At the MACE-MPA-0+D3(BJ) (machine-learned potential) level, Ta3NbCo4Ge4 (P-43m) (+0.5% uniaxial strain along [110]) (remark: without LO-TO splitting) shows a highest phonon wavenumber at q = 0 (without LO–TO splitting) of 258 cm⁻¹.
At the PET-OMat-S+D3(BJ) (machine-learned potential) level, Bi₂S₂Te (No. 12) shows a Voigt–Reuss–Hill shear modulus of 18.91 GPa, a Young's modulus E in the Hill approximation of 48.74 GPa and a Hill-averaged Poisson ratio of 0.289.
At the optB86b-vdW level, ScTiSi (No. 129) shows a calculated band gap of 0.00 eV.
At the rigid-ion Morse (force field) level, Ca2Ti2SnSiO10 (C2) (remark: doubtful: the cell and its end members may not have kept one structure) shows an energy relative to the composition-weighted average of CaTiSiO₅ and CaTiSnO₅ in their C2/c forms of 30.63 meV/atom.